First-principles data

Calculations on the reaction 1/2 Br2(g) → Br(surface) on initially unpassivated GaAs(110) with bromine adsorbed to an areal density of 8.9 atoms/nm² (in-plane supercell area: 1.35 nm2) with HSE06//r²SCAN+rVV10 (remark: r2SCAN+rVV10 missed its lab check on metals; a rebuilt layer, which a real surface needn't reach) yield an integral reaction energy at this coverage, averaged from zero coverage of -1.30 eV and an incremental reaction energy, averaged from 5.9 per nm² up to this coverage of -0.97 eV.